DFT results

* amorphous Si-N (35 at.% N, balance Si, 2.270 g/cm3): r²SCAN+rVV10 (remark: a learned potential made the glass; this method failed its lab check; its conductivities tend to be low) Allen-Feldman thermal conductivity at 300 K 0.768 W/(m K), thermal diffusivity at 300 K 0.465 mm²/s
* amorphous Zn₀.₃₆Ga₀.₃₃W₀.₁₇In₀.₁₄O₁.₅₇: r²SCAN+rVV10 (remark: a learned potential made the glass; this method failed its lab check; its conductivities tend to be low) Allen-Feldman thermal conductivity at 300 K 0.663 W/(m K), thermal diffusivity at 300 K 0.276 mm²/s
* amorphous Si₀.₆₃P₀.₂₅Y₀.₁₂O₂.₀₆: r²SCAN+rVV10 (remark: a learned potential made the glass; this method failed its lab check; its conductivities tend to be low) Allen-Feldman thermal conductivity at 300 K 0.759 W/(m K), thermal diffusivity at 300 K 0.424 mm²/s
* amorphous Te₀.₅₅Si₀.₃₂Ge₀.₁₃: r²SCAN+rVV10 (remark: a learned potential made the glass; this method failed its lab check; its conductivities tend to be low) Allen-Feldman thermal conductivity at 300 K 0.132 W/(m K), thermal diffusivity at 300 K 0.112 mm²/s